Computed values

Compound & System & Functional & Remark & Result \\
\hline
SiH2I2 on β-Si3N4(0001) with 6.0 F and 6.0 NH per nm² & associative (non-dissociative) adsorption at 0.67 nm⁻² & r2SCAN+rVV10 & - & surface deformation energy 0.01 eV; ΔE_def of the adsorbate 0.00 eV; interaction energy between the deformed adsorbate and the deformed surface -0.49 eV; adsorption energy contribution from nonlocal vdW correlation -0.33 eV; zero-point vibrational energy difference upon adsorption 0.02 eV; highest harmonic ν̃ of the adsorbate 2315 1/cm \\
CH3F on an amorphous Al2O3 film surface with [OH] = 7.2 nm⁻² & associative (non-dissociative) adsorption at 0.90 nm⁻² & r2SCAN+rVV10 & one small patch, and a learned potential made the glass; the surface is metastable, as it has a lower form & surface deformation energy 0.22 eV; ΔE_def of the adsorbate 0.04 eV; interaction energy between the deformed adsorbate and the deformed surface -0.91 eV; adsorption energy contribution from nonlocal vdW correlation -0.15 eV; zero-point vibrational energy difference upon adsorption 0.05 eV; highest harmonic ν̃ of the adsorbate 3183 1/cm \\
Hf(OtBu)4 adsorbed on bare β-Mo2N(001) & associative (non-dissociative) adsorption at 0.69 nm⁻² & r2SCAN+rVV10 & the surface is metastable, as it has a lower form & surface deformation energy 0.63 eV; ΔE_def of the adsorbate 3.93 eV; interaction energy between the deformed adsorbate and the deformed surface -9.04 eV; adsorption energy contribution from nonlocal vdW correlation -2.13 eV \\
AlEt3 adsorbed on Si(100)-(2×1), with one Cl on each dimer atom & associative (non-dissociative) adsorption at 0.85 nm⁻² & r2SCAN+rVV10 & at best metastable, as a reacted form is lower in r2SCAN+rVV10 & surface deformation energy 0.01 eV; ΔE_def of the adsorbate 0.04 eV; interaction energy between the deformed adsorbate and the deformed surface -0.60 eV; adsorption energy contribution from nonlocal vdW correlation -0.39 eV \\
C2H4 adsorbed on dried amorphous SiO2, with strained, exposed Si and 1.4 free OH per nm² & coverage 0.69 per nm², intact & r2SCAN+rVV10 & one small patch, and a learned potential made the glass; the surface is metastable, as it has a lower form; at best metastable, as a reacted form is lower in r2SCAN+rVV10 & surface deformation energy 0.02 eV; ΔE_def of the adsorbate 0.00 eV; interaction energy between the deformed adsorbate and the deformed surface -0.44 eV; adsorption energy contribution from nonlocal vdW correlation -0.21 eV; zero-point vibrational energy difference upon adsorption 0.04 eV; highest harmonic ν̃ of the adsorbate 3215 1/cm \\
CH4 adsorbed on bare monoclinic ZrO2(-111) & coverage 0.75 per nm², intact & r2SCAN+rVV10 & - & surface deformation energy 0.01 eV; ΔE_def of the adsorbate 0.02 eV; interaction energy between the deformed adsorbate and the deformed surface -0.32 eV; adsorption energy contribution from nonlocal vdW correlation -0.13 eV; zero-point vibrational energy difference upon adsorption 0.04 eV; highest harmonic ν̃ of the adsorbate 3150 1/cm \\
InCl3 adsorbed on TiN(111), with a full layer of NH in the places of the next N & coverage 1.08 per nm², intact & r2SCAN+rVV10 & an idealized termination & surface deformation energy 0.77 eV; ΔE_def of the adsorbate 1.16 eV; interaction energy between the deformed adsorbate and the deformed surface -3.82 eV; adsorption energy contribution from nonlocal vdW correlation -0.52 eV; zero-point vibrational energy difference upon adsorption 0.02 eV; highest harmonic ν̃ of the adsorbate 311 1/cm \\
Zr(NMe2)4 adsorbed on fluorinated β-Ga2O3(010), with 2.9 terminal F and 8.7 bridging F per nm² & associative (non-dissociative) adsorption at 0.73 nm⁻² & r2SCAN+rVV10 & the surface is metastable, as it has a lower form; a bond of the surface opens & surface deformation energy 2.21 eV; ΔE_def of the adsorbate 1.70 eV; interaction energy between the deformed adsorbate and the deformed surface -8.03 eV; adsorption energy contribution from nonlocal vdW correlation -0.97 eV \\
SiCl4 adsorbate on 4H-SiC(0001) with a complete Si–H termination layer & associative (non-dissociative) adsorption at 1.02 nm⁻² & r2SCAN+rVV10 & - & surface deformation energy 0.00 eV; ΔE_def of the adsorbate 0.00 eV; interaction energy between the deformed adsorbate and the deformed surface -0.28 eV; adsorption energy contribution from nonlocal vdW correlation -0.24 eV; zero-point vibrational energy difference upon adsorption 0.01 eV; highest harmonic ν̃ of the adsorbate 617 1/cm \\
In(NMe2)3 adsorbed on amorphous InGaZnO4 with 6.9 OH per nm² & associative (non-dissociative) adsorption at 0.86 nm⁻² & r2SCAN+rVV10 & one small patch, and a learned potential made the glass; the surface is metastable, as it has a lower form & surface deformation energy 2.10 eV; ΔE_def of the adsorbate 1.12 eV; interaction energy between the deformed adsorbate and the deformed surface -6.63 eV; adsorption energy contribution from nonlocal vdW correlation -1.01 eV \\
RuCpEt(CO)2 adsorbed on Ru(0001), with a quarter layer of O in hcp hollows (2×2) & associative (non-dissociative) adsorption at 0.99 nm⁻² & r2SCAN+rVV10 & at best metastable, as a reacted form is lower in r2SCAN+rVV10 & surface deformation energy 0.57 eV; ΔE_def of the adsorbate 2.53 eV; interaction energy between the deformed adsorbate and the deformed surface -5.84 eV; adsorption energy contribution from nonlocal vdW correlation -1.18 eV \\
SiMe3(NH2) adsorbed on bare Cu(111) & associative (non-dissociative) adsorption at 1.14 nm⁻² & r2SCAN+rVV10 & - & surface deformation energy 0.09 eV; ΔE_def of the adsorbate 0.10 eV; interaction energy between the deformed adsorbate and the deformed surface -1.20 eV; adsorption energy contribution from nonlocal vdW correlation -0.43 eV \\